DFT results

Mg2ScAlO5 (R3m); r²SCAN; shear modulus 69 GPa; E-modulus 182 GPa
Zn4BaS5 (P213); r²SCAN+rVV10; shear modulus 24 GPa; E-modulus 63 GPa
HfCuKS3 (Cmcm); r²SCAN; shear modulus 29 GPa; E-modulus 72 GPa
Na2CN2 (C2/m); r²SCAN; shear modulus 24 GPa; E-modulus 61 GPa
W2TaGe (P4/nmm); r²SCAN; shear modulus 121 GPa; E-modulus 309 GPa
MoAc6O12 (R-3); r²SCAN; shear modulus 46 GPa; E-modulus 123 GPa
Sr2GeAs4 (I-42d); r²SCAN; shear modulus 15 GPa; E-modulus 41 GPa
CrB-type niobium monoboride; r²SCAN; shear modulus 210 GPa; E-modulus 502 GPa